Calculated properties

RuZr3O, (110) slab, about 9 Å thick, orientation given in the ordered crystal's axes, with hafnium in place of the outermost zirconium | DFT (LDA) | density of states within about 0.2 eV of the Fermi level 0.795 states/eV per atom
TaMgN2 (No. 141) | DFT (r2SCAN) | density of states within about 0.2 eV of the Fermi level 0.203 states/eV per atom
Fe2Te (P-3m1), sheet, 2 layers | rVV10 | density of states within about 0.2 eV of the Fermi level 0.998 states/eV per atom | spin polarisation near the Fermi level -32.27 % | largest spin moment on one atom 2.166 μB | orbital moment of the most magnetic element 0.044 μB
V2Pd2C (R-3m) | DFT (PBEsol) | density of states within about 0.2 eV of the Fermi level 1.003 states/eV per atom | shear modulus (Hill average) 83.13 GPa | Young's modulus (Hill average) 220.9 GPa | elastic constant C11 325.2 GPa | elastic constant C12 153.3 GPa | elastic constant C13 149.9 GPa
Ga3ZnCa (No. 119), (100) face, d_slab = 4.2 Å | hybrid DFT (HSE06) (remark: doubtful) | density of states within about 0.2 eV of the Fermi level 0.305 states/eV per atom
Ga6Ni2Co (No. 164), (10-10) face, d_slab = 10.4 Å | hybrid DFT (HSE06) | density of states within about 0.2 eV of the Fermi level 0.386 states/eV per atom
In3Y4Mg, (100) slab, t_film ≈ 10 Å, surface ∥ parent {110}_cubic | DFT (r2SCAN) | density of states within about 0.2 eV of the Fermi level 0.735 states/eV per atom
SnPd5 (No. 12), (100) face, d_slab = 12.4 Å | DFT (r2SCAN) | density of states within about 0.2 eV of the Fermi level 0.745 states/eV per atom
NiPt3W (No. 15), (001) face, d_slab = 8.8 Å | hybrid DFT (HSE06) | density of states within about 0.2 eV of the Fermi level 0.475 states/eV per atom
AgY2Mg (No. 123) | r2SCAN+SOC | density of states within about 0.2 eV of the Fermi level 0.909 states/eV per atom | mean Fermi velocity 3.344 10⁵ m/s
InAuPd2Sc4 (No. 166), (11-20) face, d_slab = 9.5 Å | hybrid DFT (HSE06) | density of states within about 0.2 eV of the Fermi level 0.597 states/eV per atom
Al5Fe6Mn, (010) slab, slab thickness ca. 12 Å, Miller indices {110} in the underlying cubic lattice, Mg substitution at the outermost Al positions | DFT (LDA) | density of states within about 0.2 eV of the Fermi level 1.043 states/eV per atom | spin polarisation near the Fermi level -0.90 % | largest spin moment on one atom 1.973 μB
Zn8PdCa3 (No. 12), (100) face, d_slab = 8.7 Å | optB88-vdW | density of states within about 0.2 eV of the Fermi level 0.496 states/eV per atom
Ag2GaAl6 (C2/m), (100) surface, 4.2 Å film | WC (remark: doubtful) | density of states within about 0.2 eV of the Fermi level 0.577 states/eV per atom
Cu3YP2 (No. 12), (001) face, d_slab = 19.0 Å | DFT (r2SCAN) | density of states within about 0.2 eV of the Fermi level 0.247 states/eV per atom
GaZn3Cu (No. 63), (010) face, d_slab = 17.2 Å | DFT (LDA) | density of states within about 0.2 eV of the Fermi level 0.265 states/eV per atom
Mg3Pd (P63/mmc), (11-20) surface, 9.2 Å film | DFT (LDA) (remark: doubtful) | density of states within about 0.2 eV of the Fermi level 0.509 states/eV per atom
AgMo6 (No. 69), (010) face, d_slab = 6.6 Å | r2SCAN+D3(BJ)-ATM | density of states within about 0.2 eV of the Fermi level 0.927 states/eV per atom
MgSc2Au4In, (11-20) film, about 12 Å thick ({110} on the underlying cubic axes) | optPBE-vdW | density of states within about 0.2 eV of the Fermi level 0.561 states/eV per atom
Cu4Ni4Pt (No. 139), (100) face, d_slab = 15.2 Å | DFT (r2SCAN) | density of states within about 0.2 eV of the Fermi level 0.822 states/eV per atom | spin polarisation near the Fermi level -51.50 % | largest spin moment on one atom 0.909 μB
CoRuMnV (No. 216), (110) face, d_slab = 6.2 Å | DFT (LDA) (remark: doubtful) | density of states within about 0.2 eV of the Fermi level 1.140 states/eV per atom | spin polarisation near the Fermi level 6.03 % | largest spin moment on one atom 3.735 μB
RhNb (No. 11), (010) face, d_slab = 11.4 Å | optPBE-vdW | density of states within about 0.2 eV of the Fermi level 1.018 states/eV per atom
Rh8Ta (No. 139) | N12 | density of states within about 0.2 eV of the Fermi level 1.194 states/eV per atom
PdCo2La6, (11-20) slab, film thickness ca. 14 Å, Miller–Bravais indices {10-10} in the hexagonal parent, Y substitution at the outermost La positions | MVS | density of states within about 0.2 eV of the Fermi level 1.096 states/eV per atom
AuBa2O4 (No. 139), (001) face, d_slab = 19.3 Å | hybrid DFT (HSE06) | density of states within about 0.2 eV of the Fermi level 0.049 states/eV per atom
MoNbSi (No. 189), (10-10) face, d_slab = 6.0 Å | r2SCAN+SOC | density of states within about 0.2 eV of the Fermi level 0.640 states/eV per atom
CoZrSi (No. 62), (001) face, d_slab = 7.0 Å | DFT (r2SCAN) | density of states within about 0.2 eV of the Fermi level 0.929 states/eV per atom
Ag4TiSc (No. 123), (101) face, d_slab = 12.8 Å | hybrid DFT (HSE06) | density of states within about 0.2 eV of the Fermi level 0.307 states/eV per atom | spin polarisation near the Fermi level -2.10 % | largest spin moment on one atom 1.514 μB
Rh2UGe2 (No. 129) | HSE03 (remark: not the ground state) | density of states within about 0.2 eV of the Fermi level 0.390 states/eV per atom | spin polarisation near the Fermi level 11.72 % | largest spin moment on one atom 2.150 μB
Au5Co, (101) slab, slab thickness ca. 11 Å, Miller indices {331} in the underlying cubic lattice, Zn substitution at the outermost Au positions | DFT (PBEsol) | density of states within about 0.2 eV of the Fermi level 0.646 states/eV per atom | spin polarisation near the Fermi level -52.38 % | largest spin moment on one atom 1.834 μB
Ga5Co2La (No. 71), (100) face, d_slab = 4.0 Å | DFT (LDA) | density of states within about 0.2 eV of the Fermi level 0.673 states/eV per atom
Ni3Ir (No. 123), (110) face, d_slab = 7.3 Å | DFT (PBEsol) | density of states within about 0.2 eV of the Fermi level 1.790 states/eV per atom | spin polarisation near the Fermi level -31.52 % | largest spin moment on one atom 0.663 μB